Compound  System  Method  Remark  Result
low-cristobalite SiO2(101) carrying 4.9 single (Q³) SiOH groups per 100 Å²  reaction O-B(OMe)2* + H2O → O-B(OH)(OMe)* + MeOH (co-reactant's ligand exchange; following O-H* + B(OMe)3 → O-B(OMe)2* + MeOH; the grafted B is bonded to one O of the surface), in-plane supercell area of 1.63 nm²  RPBE//r²SCAN+rVV10  not checked against measurements  energy of adsorption of the unreacted species (exothermic taken as negative) -0.38 eV; E_rxn (non-interacting reactants to non-interacting products) 0.09 eV; ΔE_rxn (separated reactants → separated products, best site found) -0.08 eV; energy of the adsorbed products relative to the separated reactants, prior to desorption -0.17 eV; desorption energy of the gas-phase product 0.26 eV
hydroxylated (111) surface of bixbyite-type In2O3, bearing 3.4 bridging OH groups per square nanometre  reaction O-InMe2* + O3 → O-InMe(OOOMe)* (oxidant's insertion; following O-H* + InMe3 → O-InMe2* + CH4; the grafted In is bonded to one O and one OH of the surface), A = 1.78 nm² per surface cell  rev-vdW-DF2//r²SCAN+rVV10  not checked against measurements; the surface has already gained unpaired spins  precursor-state adsorption energy before reaction (negative = bound) -0.59 eV
chlorine-passivated Si0.5Ge0.5(100)-2×1 surface with a single Cl bonded to every dimer atom  etch step Cl2(g) → Cl (held as an anion, near the surface but with no covalent bond to it) + Cl (on the site's neighbour Ge and the site's own Si), with the surface's Ge-Si (the named bond) parted (the first reaction of Cl2 near the Si-Ge dimer bond of (*Ge)2(*GeCl)SiCl), near the site: one Ge that starts bonded to Cl at 2.16, Si at 2.40, Si at 2.41 and Si at 2.46 Å, 1.22 nm² cell  HSE06-D3(BJ)//r²SCAN+rVV10  not checked against measurements; one random arrangement of the alloy  adsorption energy of the pre-reaction complex (negative if exothermic) -0.21 eV; E(product) − E(separated reactants) 0.01 eV
c(4×4)β reconstruction of clean AlAs(001)  reaction H2S(g) → SH* + H* (dissociative adsorption) at the two atoms of one dimer (bare As and bare As), the dimer sits at the centre of its block, 1.28 nm² lateral cell  r²SCAN+rVV10  not checked against measurements  energy of adsorption of the unreacted species (exothermic taken as negative) -0.23 eV; energy of reaction from isolated reactants to product 0.83 eV